Computed values

[HSE] tetragonal TiNbMoZn (P4mm), under uniaxial strain of -2% in the [001] direction: theoretical band gap = 0.0 eV
[PET-MAD-S 1.6+D3(BJ) (machine-learned potential)] orthorhombic FrLiMgTeSe (C2221) (remark: without LO-TO splitting): highest zone-center phonon = 371 cm-1
[GGA-PBEsol] Zr4TiIn (P4/mmm): formation energy = -0.1 eV/atom
[PBEsol+SOC] rhombohedral Hf3Ge3N8 (R-3m) (remark: doubtful: it includes the strain energy of another functional's geometry): energy of mixing from Ge3N4 and Hf3N4 in the Fd-3m structure = 165.5 meV/atom
[GGA-PBEsol] cubic barium monoxide (F-43m): static dielectric constant = 9 [experiment: BaO (cubic): static permittivity = 34 (at 1 MHz)]
[MS1] orthorhombic Si3GeO8 (Pmmm): volume = 8 Å³/atom
[HSE] tetragonal CsLiMnTe2 (I-4m2), +1.6% (001) biaxial strain (remark: not the ground state): lowest optical phonon at the zone centre (negative if imaginary) = 42.48 cm⁻¹
[LDA] Ga2SbTe2Se2 (Cm): volume = 27 Å³/atom